Bi2Cu2O2TeS [P4mm], (102) surface, ending in O over Cu and Te, from the bulk band edges
functional: HSE06
CBM depth below vacuum: 4.08 eV

Ba4Cu2O7 [P21/c], (100) surface, ending in Ba2O2 over Cu2O3, from the bulk band edges
functional: HSE06
CBM depth below vacuum: 1.55 eV

Sn2S3 [P21/m], (001) surface, ending in S over Sn, from the bulk band edges
functional: r2SCAN+rVV10
CBM depth below vacuum: 5.08 eV
expt.: Sn2S3 (Pnma): electron affinity = 3.56 eV (single crystal, 300 K, XPS and IPES)

wurtz-stannite Cu2MgSiSe4, (120)-oriented surface, terminated by CuSe over MgSe and Se, from the bulk band edges
functional: HSE06
CBM depth below vacuum: 3.47 eV